First-principles data

Q: What does GGA-PBE give for Pb8S2Se3Te3 [Pmm2, no. 25] (-1% uniaxial strain along [001])?
A: The cell length a is 4.456 Å, the lattice parameter b is 8.912 Å, the c-axis lattice parameter is 12.79 Å, the crystallographic density Dx is 7.654 g/cm3, the average distance from each atom to its closest neighbor is 2.983 Å and the shortest Te–neighbor distance in the first coordination shell is 3.093 Å.

Task: estimate the vdW-DF-cx result for WNbO5 [I4mm, no. 107].
Answer: N(E) within ~0.2 eV of EF 0.269 states/eV per atom

Q: What does GGA-PBE give for Ni8FeMn7 [Fmmm, no. 69]?
A: The enthalpy of formation is -0.02 eV/atom.

Task: estimate the r²SCAN result for Sc4InN5 [R-3m] (+3% biaxial strain in the (0001) plane) (remark: doubtful: two programs disagree under PBEsol).
Answer: energy difference ΔE with respect to the unstrained lattice 28.49 meV/atom

Q: What does SevenNet-l3i5 (machine-learned potential) give for Hf2PbBaO6 [P4/mmm, no. 123]?
A: The polycrystalline shear modulus in the Voigt-Reuss-Hill approximation is 87.26 GPa, the aggregate Young's modulus Y (VRH) is 221.5 GPa, the C11 is 307.6 GPa, the C12 is 88.05 GPa, the C13 is 85.17 GPa and the C33 is 309.3 GPa.

Task: estimate the GGA-PBE result for Mg3Zn2O5 [C2/m] (-1.6% biaxial strain in the (001) plane).
Answer: electron band mass 0.28 m_0

Task: estimate the GGA-PBEsol result for AgK5Te3 [P-62m, no. 189].
Answer: cell length a 9.381 Å, c-axis lattice parameter 5.017 Å, crystallographic density Dx 2.980 g/cm3 and average distance from each atom to its closest neighbor 3.119 Å

Task: estimate the GGA-PBEsol result for delta-TiH2 [Fm-3m].
Answer: min. optical phonon freq. at Γ (imag. as negative) 1169 cm-1